Within ωB97M-V without VV10//ωB97X-D3(BJ), gaseous Hf(OMe)4(SMe2) (name: (dimethyl sulfide)tetramethoxohafnium) (remark: not checked against measurements) is found to have a mean static electronic polarizability of 23.5 Å³.
gaseous PCl2(NiPr2) (name: dichloro(diisopropylamino)phosphine) was studied in ωB97M-V without VV10//ωB97X-D3(BJ) (remark: not checked against measurements), where its mean static electronic polarizability equals 20.2 Å³.
gaseous BBr3(NHMe2) (name: tribromo(dimethylamine)boron) was studied in ωB97M-V without VV10//ωB97X-D3(BJ) (remark: not checked against measurements), where its mean static electronic polarizability equals 16.7 Å³.
Within ωB97M-V without VV10//ωB97X-D3(BJ), gaseous TaCl3(OiPr)2 (name: trichlorodiisopropoxotantalum) (remark: not checked against measurements) is found to have a mean static electronic polarizability of 25.5 Å³.